DFT results

## Hf2GaAl in C2/m
r2SCAN, from the Fermi surface results
mean plasma frequency: 3.09 eV

## NiRu2Al3 in Cmmm
r2SCAN, from the Fermi surface results
mean plasma frequency: 4.93 eV